Computed values

* TiSi2 (Fddd), Ta_i migration, lattice parameters a < b < c: PBEsol on r²SCAN geometries (remark: not checked against measurements) true interstitial energy above the ground-state configuration on a host lattice site 0.53 eV
* WN (Pm-3m), Bi_i migration: optB86b-vdW on r²SCAN geometries (remark: not checked against measurements) true interstitial energy above the ground-state configuration on a host lattice site 2.19 eV
* NiSi (Pnma), Nb_i migration, c > a > b: PBEsol on r²SCAN geometries (remark: not checked against measurements) true interstitial energy above the ground-state configuration on a host lattice site 1.39 eV